Q: What does optB88-vdW//rev-vdW-DF2 give for the reaction iPr-amd* → CH3CH(CH3)NCCH3* + CH3CH(CH3)N* on Si-terminated CoSi2(111) (iPr-amd: N,N'-diisopropylacetamidinate) (remark: not checked against measurements)?
A: The ΔE_rxn (species adsorbed separately) is -0.04 eV.

Q: What does transition-state theory on rev-vdW-DF2//r2SCAN+rVV10 give for SiH3Cl adsorbed on amorphous SiO2 with 4.1 OH per 100 Å² of surface (1.45 nm² periodic slab, gas held at 10 Pa) (remark: not checked against measurements; one patch of a glass that a learned potential made; the slab has a lower form)?
A: The log10 of the equilibrium site occupancy (fraction of sites) by the intact molecule at 250 °C, neglecting reactions is -6.8.

Task: estimate the DFT-r2SCAN result for 2D SnS (monolayer, SnS prototype) (at +2% strain along the armchair axis with the other axis held, in a form with the polar displacement turned along the zigzag axis, on the polar form's lattice) (remark: not checked against measurements).
Answer: energy measured from that of the polar phase 284.58 meV per 4-atom cell

Task: estimate the HSE06 ΔSCF result for a C atom (bonded to 3 Si at 1.78 to 1.79 Å; 0.0 Å from the defect's centre; 0.9 Å into the 4H-SiC from the interface at the C face (000-1) of 4H-SiC) at a C dangling bond (backed by three Si) (charge -1; 0.9 Å into the 4H-SiC from the interface at the C face (000-1) of 4H-SiC) in a stack of SiO2 on the polar faces of 4H-SiC (model 4) (remark: atoms' shifts narrowly missed their lab check; one small model of the interface).
Answer: C 1s binding energy minus its average over interior sites of the 4H-SiC without the defect -2.11 eV

Task: estimate the r2SCAN+rVV10 with HSE06 band edges result for interstitial Mo in trigonal Te in P3121 (remark: a lower state may be missing; a charge may not be stable; this method missed its lab check).
Answer: max. stable charge state q 3 e

Task: estimate the optB88-vdW//r2SCAN+rVV10 result for the reaction O-[C3H9Si]* + Hf(MeCp)2Me2 → O-Hf(MeCp)2Me* + [C3H9Si]Me (Hf(MeCp)2Me2 = dimethylbis(methylcyclopentadienyl)hafnium) at a full inhibitor layer of (dimethylamino)trimethylsilane (bound by SiMe3(NMe2) + H* → SiC3H9* + C2H7N; 2.5 per nm²), less one molecule per cell, on amorphous HfO2 with 6.7 OH per 100 Å² of surface (in-plane cell area 1.19 nm²) (remark: not checked against measurements; one patch of a glass that a learned potential made).
Answer: ΔE_rxn (separated reactants → adsorbed products) -0.11 eV and E(separated products) − E(separated reactants) -1.18 eV

Q: What does ωB97M-V/SMD//B3LYP-D4 with 12 explicit outer waters plus a DLPNO-CCSD(T) correction found without them give for the aqueous equilibrium [Hf(OH)2(H2O)6]²⁺ + Cl⁻ + H⁺ ⇌ [HfCl(OH)(H2O)6]²⁺ + H2O (remark: not checked against measurements, and ωB97M-V/SMD's mean absolute error on binding constants is 1.8 log units)?
A: The log K at 25 °C is 0.4.

Task: estimate the B3LYP-D4/C-PCM result for the second transition state in the aqueous oxidation of the Ge-Si bond of Ge(SiH3)(OH)2-SiH3 (a cluster model of SiGe) by H2O2 (1 further explicit water, etchant at 1 mol/L, multistep oxidation; at this point: Ge-Si breaks).
Answer: Ge-Si bond distance (bond to the leaving group) 2.608 angstrom and absolute value of the imaginary frequency 138 cm-1

Q: What does ωB97X-D3(BJ) give for gaseous MoH(OSiH2OSiH2OH)(CO)5?
A: The permanent dipole moment is 2.04 D.

Task: estimate the r2SCAN+rVV10 result for monoclinic P21/c Hf0.25Zr0.75O2 doped with 6.25% Ge on the cation sites (fully relaxed, single Zr23Hf7Ge2O64 SQS).
Answer: mean Z* of Ge 4.46 e, mean Z* of Zr 5.26 e, mean Z* of Hf 5.19 e and mean Z* of O -2.60 e

Q: What does transition-state theory on optB88-vdW//r2SCAN+rVV10 give for the reaction [C5H6O2]H* + Hf(NMe2)4 → [C5H6O2]Hf(NMe2)3* + HNMe2 (Hf(NMe2)4 = tetrakis(dimethylamido)hafnium) at a full inhibitor layer of acetylacetone (enol) (bound by Hacac → C5H7O2* + ½ H2; 2.5 per nm²) on bare Ru(0001) (1.57 nm² cell, gas at 10 Pa) (remark: not checked against measurements; with estimated vibrations)?
A: The activation energy of the reaction from the adsorbed state, from the local Arrhenius slope at 250 °C is 0.46 eV, the log10 of the forward rate constant from the adsorbed state (s⁻¹) at 250 °C is 4.2, the log10 of the rate constant of the reverse reaction in s⁻¹ at 250 °C is 0.1, the Arrhenius activation energy of the gaseous product's desorption step, 250 °C is 0.79 eV, the log10 k in s⁻¹ for the product desorption step at 250 °C is 10.5 and the log10 of the reaction probability per impingement at T = 250 °C is -4.8.

Q: What does RPBE give for the Al adatom on Al-terminated CsCl-type RhAl(100) (ideal cut, lowest-energy termination) (remark: the same calculation in r2SCAN missed its lab check on pure metals' adatoms; uses lower magnetic states in which it wasn't relaxed; this ideal face wouldn't be stable in equilibrium)?
A: The Em is 0.63 eV.